First-principles data

crystal; space group; system; functional; remark; result
β-Si₃N₄(0001) termination carrying 6.0 NH₂ + 6.0 NH per nm²; -; "O atom (in C5H7O2, which has no bond to the surface; bonded to C; accepting 3 H bonds from N; one of 2 alike) of reacted acetylacetone (enol) (split into C5H7O2 (with no bond to the surface) and H (on N)), θ = 0.67 nm⁻²"; HSE06 ΔSCF on r²SCAN+rVV10 geometries; "its lab check passed, but had no case like this; other products may be lower"; core-level O 1s binding energy (from the vacuum level of the adsorbate-free surface, calibrated to one measured line) 534.50 eV
loss of H⁻ from PHF₂ on gas-phase electron attachment to leave neutral PF₂; -; -; ωB97M-V//ωB97X-D3(BJ); not checked against measurements; thermochemical threshold energy at 0 K 2.39 eV
fluorine incorporated in place of oxygen in an amorphous oxide of In, Ga and Zn in the atomic ratio 1:3:6; -; for E_F at the conduction band minimum and ½F₂ and ½O₂ reservoirs, at the oxygen site formerly bound to gallium at 1.82 and 1.83 Å and zinc at 1.98 Å; DD-PBE0; "a learned potential made the glass; not checked against measurements; one site in one model"; formation energy (charge +1) 0.51 eV
Zn segregant at the coincidence interface between Rh(111) and β-Si₃N₄(0001); -; Γ = 1/1.56 atoms/nm², 25:3 interface supercell, twisted by 30°, Si₃N₄ lattice strained 2% and 2%; r2SCAN meta-GGA; "this method missed its lab check; an idealized interface, with no sites tried inside the Si3N4; the host has moments that may be an artifact"; "Rice-Wang change in the work of separation per solute atom (negative if embrittling) (solute on the Rh fracture surface) 0.03 eV; change in the work of separation per area (solute on the Rh fracture surface) 0.00 J/m²"
2H-tungsten disulfide; -; Al_W center, best-case growth conditions for incorporation, μ_Al = -3.15 eV and μ_W = -2.74 eV with the elemental standard states as zero; r²SCAN+rVV10 with HSE06 band edges; not checked against measurements; "formation energy with Fermi level at valence band top (charge -2) 4.75 eV; formation energy with Fermi level at valence band top (charge -3) 6.32 eV"
Ir(CO)₂(NO)(g) dissociating to Ir(CO)₂(g) and NO(g); -; -; CCSD(T)//ωB97X-D3(BJ); "not checked against measurements; some of this molecule's thresholds have a large triples correction"; bond dissociation energy at 0 K 2.10 eV
one sulfur atom on defect-free free-standing single-layer hexagonal BN; -; permeation TS; r²SCAN+rVV10; bonds of the sheet break open; "deformation energy of the sheet 10.39 eV; net spin moment 0.00 μB"
4H-SiC; P63mc; interstitial Ni, in its lowest form at each charge; HSE06 hybrid DFT; not checked against measurements; "change in formation energy at a hydrostatic volume change of -1.5% (charge +1, Fermi level at the valence band top) 209 meV; change in formation energy at a hydrostatic volume change of +1.5% (charge +1, Fermi level at the valence band top) -201 meV; change in formation energy at -2% biaxial strain in the (001) plane (charge +1, Fermi level at the valence band top) 590 meV; change in formation energy at +2% biaxial strain in the (001) plane (charge +1, Fermi level at the valence band top) -392 meV; change in formation energy at -1% strain under uniaxial stress along [100] in the most favourable orientation (charge +1, Fermi level at the valence band top) 155 meV; change in formation energy at +1% strain under uniaxial stress along [100] in the most favourable orientation (charge +1, Fermi level at the valence band top) -67 meV"
neutral N atom interacting with a neutral Os atom in vacuum; -; sign convention: + for a positive Os end, state: lowest found; scalar-relativistic r²SCAN; -; "dipole moment (0.5 Å apart) -0.43 D; dipole moment (0.6 Å apart) -5.11 D; dipole moment (0.7 Å apart) -3.75 D; dipole moment (0.8 Å apart) -2.98 D; dipole moment (0.9 Å apart) -2.20 D; dipole moment (1 Å apart) -1.34 D"
InGaZnO₄ (amorphous, low density, 4.75 g/cm³); -; "O atom (bonded to 1 In, 2 Ga and 1 Zn; to 1 In and 2 Ga without the defect; 2.77 Å from the defect) at an O vacancy holding two H (charge +2; as one H on metal and a hydroxyl; the missing O was bonded to 2 In, 1 Ga and 1 Zn; nearest metals Zn at 2.0 Å, Ga at 2.1 Å, In at 2.6 Å, In at 2.7 Å and Ga at 3.3 Å)"; r2SCAN meta-GGA; "not checked against measurements; a learned potential made the glass; without the cell's charged background, about 0.2 eV higher per unit of positive charge; with the core hole its sign may differ"; "initial-state O 1s binding-energy shift (relative to its element's mean in the defect-free film) 0.40 eV; initial-state O 1s binding-energy shift (relative to the same atom without the defect) 0.34 eV"
amorphous indium gallium zinc oxide with an atomic ratio of In:Ga:Zn = 1:1:2; -; "O atom (neighbours Zn at 1.94 Å (which has 3 O), Zn at 1.96 Å (4 O), Zn at 2.11 Å (4 O), Zn at 2.26 Å (4 O); 2.72 Å from the defect) at an O vacancy (charge 0; the missing O was bonded to 1 In, 1 Ga and 2 Zn; nearest metals Ga at 1.7 Å, Zn at 1.7 Å, In at 1.8 Å, Zn at 2.3 Å and In at 3.4 Å)"; LAK ΔSCF on r²SCAN geometries; "not checked against measurements; a learned potential made the glass"; core-level O 1s binding-energy shift (relative to its element's mean in the defect-free film) -0.22 eV
neutral Ga atom interacting with a neutral I atom in vacuum; -; lowest electronic state found, relative to the separated-atom limit; scalar-relativistic MP2; not checked against measurements; "interaction energy (1.3 Å apart) 48.13 eV; interaction energy (1.4 Å apart) 31.30 eV; interaction energy (1.5 Å apart) 19.91 eV; interaction energy (1.6 Å apart) 12.11 eV; interaction energy (1.8 Å apart) 3.032 eV; interaction energy (2 Å apart) -1.209 eV"
gaseous Ir(C5Me5)(CO); -; name: carbonyl(pentamethylcyclopentadienyl)iridium; binary-encounter-Bethe (BEB) theory on Hartree-Fock orbitals with an ωB97M-V threshold; "not checked against measurements; Hartree-Fock's electronic state may differ from DFT's; a ground state's spin is unsure"; "total electron-impact ionization cross section at 8 eV 0.449 Å²; total electron-impact ionization cross section at 10 eV 1.26 Å²; total electron-impact ionization cross section at 12 eV 2.55 Å²; total electron-impact ionization cross section at 15 eV 4.95 Å²; total electron-impact ionization cross section at 20 eV 11.2 Å²; total electron-impact ionization cross section at 30 eV 21.1 Å²"
AlN(0001), with NH2 on three in four of the top Al atoms and NH3 on the rest, carrying the product of Ru(tmm)(CO)3 → Ru(tmm)(CO)2* + CO; -; H2 adsorbed, 1.00 nm² cell; transition-state theory on rev-vdW-DF2//r²SCAN+rVV10; "not checked against measurements; the polar slab has an unscreened field; the precursor's own reaction is doubtful"; "log10 of the rate constant of molecular desorption in s⁻¹ (150 °C) 12.3; log10 of the rate constant of molecular desorption in s⁻¹ (250 °C) 12.3; log10 of the rate constant of molecular desorption in s⁻¹ (350 °C) 12.3; log10 of the rate constant of molecular desorption in s⁻¹ (450 °C) 12.2"
hexagonal titanium (Ti); P6₃/mmc; open [11̄00] step on the (0001) surface, unreconstructed monatomic steps, vicinal (112̄4) surface, terrace width 2.9 Å, averaged over the two alternating steps and over Ti atoms with coordination number 11 (cutoff 3.41 Å); DFT (PBEsol); -; "outward displacement from the bulk site (normal to the vicinal surface) 0.07 Å; mean change in its bond lengths from the bulk -0.5 %; centre of its occupied d states (relative to the Fermi level) -1.17 eV"
(001) face of bare monoclinic HfO₂; -; ordered monolayer of the carboxylic acid C19H38O2 (R-COOH → RCOO* + H*, R = octadecyl, H* on a surface anion), surface density 2.53 molecules per nm², 2 in each cell; rev-vdW-DF2; "this kind of calculation missed its lab check; such tilts were far too large; includes a rearrangement of the surface"; mean tilt of the tails from the surface normal 63.5 degrees
acid dissociation [Cu(C₃H₄N₂)(H₂O)₄]²⁺ ⇌ [Cu(C₃H₄N₂)(OH)(H₂O)₃]⁺ + H⁺ in water; -; ligand, in any protonation state: imidazole; r²SCAN-D4/SMD//B3LYP-D4 with no outer waters and a literature proton hydration energy; "the same calculation in ωB97M-V/SMD missed its lab check; the method's mean absolute error on like measurements is 4.0 log units"; pKa at 25 °C 4.2
amorphous indium gallium zinc oxide with an atomic ratio of In:Ga:Zn = 3:1:2; -; Ga atom (bonded to 4 O at 1.82 to 1.88 Å), pristine, quenched model 7; r2SCAN meta-GGA; "such values missed their lab check; a learned potential made the glass; the sign means little, as η is near 1"; "quadrupole coupling C_Q of ⁷¹Ga -12.6 MHz; field-gradient asymmetry η 0.92"
splitting of SiH₂CH₃* into CH₃* and SiH₂* on the TaSi₂(101̄2) surface with silicon as the outermost layer; -; -; r²SCAN+rVV10//rev-vdW-DF2; the same calculation in rev-vdW-DF2 missed its lab check; activation barrier from the adsorbed reactant 1.06 eV
gas-phase dissociative ionization e⁻ + SiF2(NEt2) → SiF(NEt2)⁺ + F + 2 e⁻; -; -; r²SCAN-D4//ωB97X-D3(BJ); not checked against measurements; thermochemical threshold energy at 0 K 13.12 eV
the aqueous cleavage of the Si-Si bond of SiF2-Si on an edge of a ten-atom cage cut from silicon and capped with H, as on a (100) face (a cluster model of silicon) by HF2⁻; -; 3 further explicit waters, etchant at 1 mol/L, associative path; ωB97M-V/C-PCM//B3LYP-D4; "this method missed its lab check; the change with temperature is unreliable; rough, as its top isn't a saddle"; log10 of the Eyring rate per bond in s⁻¹ (80 °C, 1 mol/L of etchant) 5.5
TiO₂ crystallized in the anatase phase; -; (101)-oriented film under -3% biaxial strain, space group C2/m, axes of the ideal anatase cell, single domain, 0 K, constant strain; DFT (PBEsol); the same calculation in r2SCAN+rVV10 missed its lab check; "mean static permittivity 43.3; static permittivity normal to the film 67.4; static permittivity along a 65.7; static permittivity along b 38.4; static permittivity along c 25.8"
one H substituting for O in amorphous In-Ga-Zn oxide (In:Ga:Zn = 2:3:1); -; 0 charge state, H–Ga and H–In bond lengths 1.65 and 2.29 Å, shortest H···O distance 2.63 Å; r2SCAN meta-GGA; a learned potential made the glass; Bader charge of H -0.48 e
the gas-phase dissociation GeCl(NH2)3⁺ → GeCl(NH2)2⁺ + NH2; -; -; ωB97M-V//ωB97X-D3(BJ); not checked against measurements; dissociation energy at 0 K 1.47 eV